RPBE ΔSCF on r2SCAN+rVV10 geometries run on Mo(110) surface with a 1/2 ML (2×1) oxygen overlayer in threefold sites, surface Mo atom (bonded to H, O and 10 Mo; 1.2 Å below the adsorbate-free surface's top heavy atom) beside reacted HexSH (split into C6H13S (on Mo) and H (on Mo)), θ = 0.89 nm⁻² (remark: its lab check passed, but had no case like this; other products may be lower) finished: Fermi-referenced Mo 3d5/2 XPS binding energy calibrated to a single measured peak = 228.02 eV, XPS chemical shift of Mo 3d5/2 from the substrate component = 0.12 eV